| Crystal | Case | Functional | Mean bond length from Ga to the ligand's phenolic O [Å] | Mean bond length from Ga to the ligand's phenolic OH [Å] | ⟨r(Ga–OH2)⟩ [Å] | no. of H-bonds donated to outer H₂O | Number of HOH···solute hydrogen bonds from the outer waters |
|---|---|---|---|---|---|---|---|
| dication [Ga(C6H5O2)(H2O)4]²⁺ in water | octahedral, singlet, ligand bound by 1 phenolic O and 1 phenolic OH, protonated at coordinated phenolic O; ligand, in any protonation state: catecholate | B3LYP-D4/C-PCM with 12 explicit outer waters | 1.925 | 2.050 | 2.010 | 9 | 3 |